Simulation summary

- α-cristobalite SiO2(101) with 4.9 single silanols per nm², reaction B-O-H* + SiCl4 → B-O-SiCl3* + HCl (next cycle's ligand exchange; following O-H* + BCl3 → O-BCl2* + HCl and then O-BCl2* + H2O → O-BCl(OH)* + HCl and then O-BCl(OH)* + H2O → O-B(OH)2* + HCl; the grafted B is bonded to one O of the surface), 1.63 nm² cell: rev-vdW-DF2//r2SCAN+rVV10 (remark: r2SCAN+rVV10 missed its lab check on barriers) activation energy E<sub>a</sub> measured from the adsorbed state 1.05 eV, transition state energy E<sub>TS</sub> referenced to the non-interacting reactants 0.64 eV, E<sub>a</sub>,rev (from adsorbed products) 1.11 eV, overall barrier for reaction and desorption, taken as the largest uphill energy difference from any earlier to any later state 1.05 eV